Computed values

Calculations on Ti3Ga (I4/mmm) with DFT (LDA) yield a density of states N(E) averaged over approximately EF ± 0.2 eV of 0.955 states/eV per atom and a ⟨vF⟩ of 2.551 10⁵ m/s. Calculations on Ir3Pt2Ag (Cm) with SevenNet-0 (machine-learned potential) yield an E_form of 0.13 eV per atom.